Computed values

Q: What does DFT (r2SCAN) give for CrB-type yttrium monosilicide (-1.5% biaxial strain parallel to (100))?
A: The maximum first-shell Si–neighbour separation r$_{max}$ is 2.466 Å and the strain perpendicular to the (100) plane is 0.943 %.

Q: What does hybrid DFT (HSE06) give for chromium disilicide [Fddd]?
A: The maximum first-shell Si–neighbour separation r$_{max}$ is 2.527 Å.

Q: What does DFT (r2SCAN) give for monoclinic Cu2SiS3 [Cc] (+1.5% biaxial strain in the (001) plane)?
A: The maximum first-shell Si–neighbour separation r$_{max}$ is 2.242 Å and the strain perpendicular to the (001) plane is -0.961 %.

Q: What does DFT (r2SCAN) give for MnP-type PdSi [Pnma] (-1% biaxial strain in the (001) plane)?
A: The maximum first-shell Si–neighbour separation r$_{max}$ is 2.720 Å and the strain perpendicular to the (001) plane is 1.035 %.

Q: What does DFT (r2SCAN) give for NbMo$_{4}$Si (niobium molybdenum silicide) [Amm2] (uniaxial [001] strain of -1%)?
A: The maximum first-shell Si–neighbour separation r$_{max}$ is 3.250 Å and the mean transverse normal strain is 0.366 %.

Q: What does DFT (r2SCAN) give for Sn2GeSi [Fmm2] (-1% biaxial strain in the (100) plane)?
A: The maximum first-shell Si–neighbour separation r$_{max}$ is 2.608 Å and the strain perpendicular to the (100) plane is 0.691 %.

Q: What does DFT (r2SCAN) give for RbSiH$_{2}$ [C2] (+1% biaxial strain parallel to (100))?
A: The maximum first-shell Si–neighbour separation r$_{max}$ is 1.543 Å and the strain perpendicular to the (100) plane is -0.881 %.

Task: estimate the DFT-PBEsol result for Sn$_{5}$Si$_{7}$ (tin silicide) [Cm] (under an applied pressure of 3 GPa).
Answer: maximum first-shell Si–neighbour separation r$_{max}$ 2.612 Å and relative volume change -5.090 %

Q: What does DFT (r2SCAN) give for CaLaNi2Si4 [Amm2] (at 2 GPa)?
A: The maximum first-shell Si–neighbour separation r$_{max}$ is 2.411 Å and the relative volume change is -1.804 %.

Task: estimate the hybrid DFT (HSE06) result for ordered Sn$_{0.25}$Si$_{0.75}$ [Imm2] (uniaxial [001] strain of +0.8%).
Answer: maximum first-shell Si–neighbour separation r$_{max}$ 2.569 Å and mean transverse normal strain -0.156 %

Q: What does DFT-PBEsol give for Si3C [Pmn21] (-1.5% biaxial strain in the (100) plane)?
A: The maximum first-shell Si–neighbour separation r$_{max}$ is 1.956 Å and the strain perpendicular to the (100) plane is 1.156 %.

Task: estimate the DFT (r2SCAN) result for Si$_{7}$C [Pmm2].
Answer: maximum first-shell Si–neighbour separation r$_{max}$ 2.405 Å

Q: What does DFT (r2SCAN) give for ordered Sn$_{0.125}$Si$_{0.875}$ [Amm2]?
A: The maximum first-shell Si–neighbour separation r$_{max}$ is 2.534 Å.

Task: estimate the DFT (r2SCAN) result for ordered SrNiSi$_{2.5}$Ge$_{0.5}$ [Amm2].
Answer: maximum first-shell Si–neighbour separation r$_{max}$ 2.552 Å